DFT results

[r2SCAN+D4] P4O3S6 [P2_1/m], (11-1) slab: E_surf = 0.13 J/m^2
[r2SCAN+rVV10] ZnSnAsP [I212121], (001) surface (remark: may be polar): E_surf = 1.09 J/m^2
[r2SCAN meta-GGA] CuAl2-type Fe2B, (211) slab: E_surf = 2.64 J/m^2
[r2SCAN meta-GGA] Ti5CuS10 [P-1], (01-1) slab: E_surf = 0.20 J/m^2
[r2SCAN meta-GGA] GaCoMg [Imma], (121) slab: E_surf = 1.30 J/m^2
[r2SCAN meta-GGA] Zn2CdO3 [Cc], (22-1) slab (remark: may be polar): E_surf = 1.31 J/m^2
[r2SCAN meta-GGA] perovskite SnCaO3, (121) slab: E_surf = 1.45 J/m^2
[r2SCAN meta-GGA] johannsenite (MnCaSi2O6), (22-1) slab: E_surf = 1.08 J/m^2
[r2SCAN meta-GGA] Pb8Te [I4/mmm], (110) slab: E_surf = 0.27 J/m^2
[r2SCAN+D4] C3N3Cl3 [C2/c], (110) slab: E_surf = 0.13 J/m^2
[r2SCAN meta-GGA] SrB4S7 [Pmn2_1], (110) slab: E_surf = 0.47 J/m^2
[r2SCAN+rVV10] Cs4InI5 [P4], (341) surface: E_surf = 0.23 J/m^2
[r2SCAN meta-GGA] Al2MgO4 spinel [Fd-3m], (110) slab: E_surf = 2.06 J/m^2; vs measured: Al2MgO4 (spinel, Fd-3m): mean surface energy 1.8 J/m² (surface enthalpy, derived indirectly, oxide melt solution calorimetry)
[r2SCAN meta-GGA] In4GeS3 [I4/mmm], (105) slab: E_surf = 0.41 J/m^2
[DFT (PBEsol)] FeAl3Si2 [Pbcn], (001) surface, no spin: E_surf = 1.48 J/m^2
[r2SCAN meta-GGA] Al4FeGd [Pmma], (101) slab: E_surf = 1.56 J/m^2
[r2SCAN+rVV10] YI3 [R-3], (01-15) slab: E_surf = 0.23 J/m^2
[r2SCAN meta-GGA] Al2CuMn [I4/mmm], (100) slab: E_surf = 1.43 J/m^2
[r2SCAN meta-GGA] ZnFe6 [R-3m], (10-17) slab: E_surf = 2.27 J/m^2
[r2SCAN meta-GGA] Ca2AlCrO5 [Ima2], (411) surface (remark: may be polar): E_surf = 1.75 J/m^2
[r2SCAN meta-GGA] VPt4 [I4/m], (231) surface: E_surf = 1.98 J/m^2
[r2SCAN meta-GGA] ScSbTe3 [R3m], (01-18) slab: E_surf = 0.31 J/m^2
[r2SCAN meta-GGA] Rh3Ru2FeSc2B2 [Pbam], (110) slab: E_surf = 2.48 J/m^2
[r2SCAN meta-GGA] Ga3Co2Mn [P4/mmm], (111) slab: E_surf = 1.60 J/m^2